Simulation summary

r2SCAN meta-GGA run on Ca₂GeS₄ (space group P2₁/m), -2.4% [001] uniaxial strain finished: cell volume per atom = 22.7 Å^3/atom
HSE06 hybrid DFT run on Ga₃AlP₂As₂ (space group Fmm2), (100) biaxial strain, ε = +0.5% finished: cell volume per atom = 21.7 Å^3/atom
DFT (PBEsol) run on Sc₄In₃N₇ (space group I4/mmm), I4/mmm ordered phase, 19% dissimilar pairs finished: configurational energy (I4mm ordering taken as zero) = -18.59 meV atom⁻¹
r2SCAN meta-GGA run on AgGaSTe (space group Ima2), 4.5 GPa finished: harmonic average of the effective mass of holes over crystal directions = 0.657 m0
BEEF-vdW run on W₂Au₁₀Zn₃Pd (space group Amm2), (001) biaxial strain, ε = -0.5% finished: DOS near EF (about ±0.4 eV) = 0.493 states/eV per atom
rSCAN run on KMgBiI₆ (space group P312), 3 GPa finished: calculated bandgap energy = 2.97 eV
r2SCAN meta-GGA run on Pd3In (space group Pm-3m), -0.8% uniaxial strain along [111] finished: cell volume per atom = 16.0 Å^3/atom
DFT (PBEsol) run on TiMo₂Si₃C₆ (space group P3m1) (remark: doubtful: the average over energy may be far from the value at the Fermi level itself, and can even change the other way) finished: DOS near EF (about ±0.4 eV) = 0.397 states/eV per atom
r2SCAN meta-GGA run on Ca₃Ga₄Al₂ (space group C2/m) finished: cell volume per atom = 22.1 Å^3/atom
DFT-LDA run on Ga₃P₂As (space group Immm), at the lattice parameters of In₃P₂As finished: calculated bandgap energy = 0.00 eV
SevenNet-l3i5 (machine-learned potential) run on FeCo4Ga5 (space group P4/mmm) finished: single-crystal elastic constant C44 = 80.35 GPa, polycrystalline Poisson's ratio ν (Hill average) = 0.351, polycrystalline longitudinal sound velocity = 5.286 km/s, transverse sound velocity vt of the polycrystalline aggregate = 2.533 km/s, Debye temperature from elastic wave velocities = 370.0 K
r2SCAN meta-GGA run on VFe₄AlSi₂ (space group R3m), -1.6% [0001] uniaxial strain finished: mean transverse normal strain = 0.407 %
DFT-LDA run on β-quartz SiO₂, -0.8% [0001] uniaxial strain finished: strain energy = 0.275 meV atom⁻¹, σ_uniaxial (tensile > 0) = -0.756 GPa
r²SCAN+D3(BJ)+SOC run on C₁₄H₁₀Cl₄FeO₂S₇ (space group P-1) finished: largest single-site spin moment (m_max) = 3.893 μ_B, largest magnitude of the atomic orbital moment μL = 0.025 μ_B
HSE06 hybrid DFT run on Pb2SiO4 (space group Pnma), at 7.5 GPa finished: calculated direct band gap = 4.192 eV
r2SCAN meta-GGA run on Ag₂SnSe₂Te (space group Cmc2₁) finished: cell volume per atom = 29.7 Å^3/atom
PET-OMat-S (machine-learned potential) run on CoB₂PbO₆ (space group R-3) finished: G_VRH = 58.50 GPa, Hill-averaged Young's modulus = 150.6 GPa, single-crystal elastic constant C11 = 243.4 GPa, single-crystal elastic constant C12 = 93.09 GPa, single-crystal elastic constant C13 = 69.99 GPa, single-crystal elastic constant C33 = 149.2 GPa
HSE06 hybrid DFT run on Ir2PtCu (space group P4/mmm) finished: Debye temperature from elastic wave velocities = 341.1 K
HSE06 hybrid DFT run on GeTi4S7Se3 (space group P3m1), on the lattice of GeSn4S7Se3 finished: calculated bandgap energy = 0.46 eV
r2SCAN meta-GGA run on Mn₃Zn₁₁ (space group Immm), (001) biaxial strain, ε = -2% (remark: doubtful) finished: cell volume per atom = 14.2 Å^3/atom
MACE-MPA-0 (machine-learned potential) run on Au₄CuIn₄ (space group I-42m) finished: cell volume per atom = 21.3 Å^3/atom
PBEsol+DMFT run on MnIr3Al2 (space group P-3m1), at 5 GPa finished: maximum dynamically screened moment of a d shell in the paramagnetic state = 3.637 μ_B, maximum instantaneous local moment of a d shell = 3.787 μ_B
r2SCAN meta-GGA run on NbRh (space group Cmmm) finished: lattice parameter along the a axis = 6.458 Å, b-axis lattice constant = 6.813 Å, c-axis lattice parameter = 2.858 Å, density ρ = 10.34 g/cm^3, ⟨dNN⟩ = 2.738 Å
r2SCAN meta-GGA run on FeCo2Ni (space group P4/mmm) finished: cell volume per atom = 11.0 Å^3/atom